Calculated properties

[HSE06 ΔSCF on r2SCAN+rVV10 geometries] hydroxylated monoclinic HfO2(-111) surface (2.3 terminal OH/nm², 2.3 bridging OH/nm²), O atom (in C8H18HfO2; bonded to C and Hf, and to Hf of the surface) of the adsorbed product of the step O-H* + O-Hf(OtBu)3* → (O)2Hf(OtBu)2* + tBuOH (earlier: Hf(OtBu)4 binds at O-H and loses OtBu as tBuOH), areal coverage of 0.76 per square nanometer (remark: not checked against measurements; the product may have lower forms): core-level O 1s binding-energy shift (relative to O bonded to C and Hf in gaseous Hf(OtBu)4) = -0.23 eV
[transition-state theory with Eckart tunneling on r2SCAN-D4//ωB97X-D3(BJ)] ligand-exchange pathway from TaI5 + GeH4 to TaHI4 + GeH3I in the gas phase (remark: not checked against measurements): log10 k_HPL at 100 °C (k in cm³/molecule/s) = -24.9, log10 k_HPL at 200 °C (k in cm³/molecule/s) = -22.4, log10 k_HPL at 300 °C (k in cm³/molecule/s) = -20.8, log10 k_HPL at 400 °C (k in cm³/molecule/s) = -19.7
[DD-r2SCAN + one-dimensional multiphonon theory with HSE06 coupling] quartz (silica) (P3221, trigonal), nearest-neighbor Mg_Si–Li_i pair, M_tot = 1 μ_B at q = +2, M_tot = 2 μ_B at q = +1, metastable state at q = +1 (remark: it has rearranged away from the named sites; the same atoms are lower as another defect; a lower electronic state was found; one vibration describes it poorly; the carrier changes its orbital on the way; from an extrapolated curve; other routes probably dominate; such values missed their lab check badly, and real capture can be far faster): direct multiphonon-emission cross section for conduction-band electron capture at 300 K, q = +2 = 3.5e-18 cm²
[HSE06 on r2SCAN+rVV10 geometries] a bilayer of SnSSe (S-Sn-Se from the bottom) on PtSe2 in AbC BcA stacking, sites lettered from the bottom, anions in capitals, strained to a common lattice (remark: not checked against measurements): VBM relative to the vacuum level above (at 0.33 of the way from Γ to K) = -5.847 eV, projected weight of the highest-energy valence band state on layer 1 from the bottom = 89 %, projected weight of the highest-energy valence band state on layer 2 from the bottom = 11 %, energy of the conduction band bottom at M with the top-side vacuum level set to zero = -4.845 eV, projected weight of the lowest-energy conduction band state on layer 1 from the bottom = 2 %, projected weight of the lowest-energy conduction band state on layer 2 from the bottom = 98 %